Computed values

Compound & Method & Remark & Energy of reaction with all species adsorbed separately [eV] \\
\hline
elementary step SiF₃CH₃* + * → SiF₂CH₃* + F* on Mo₃Si(110) with Si termination & RPBE//rev-vdW-DF2 & not checked against measurements & 0.09 \\